Computed values

Q: What does LDA give for zinc tin antimonide [R3m]?
A: The heat of formation is 0.1 eV/atom.

Task: estimate the MACE-MPA-0 (machine-learned potential) result for Ti₃W intermetallic [Fm3̄m].
Answer: heat of formation 0.0 eV/atom

Q: What does PET-OMat-S (machine-learned potential) give for CoNiSi4 [C2/m]?
A: The heat of formation is -0.4 eV/atom.

Task: estimate the LDA result for a free-standing 2D crystal of CoC₂N₂S₂ [C2/m] (1L nanosheet).
Answer: heat of formation 0.1 eV/atom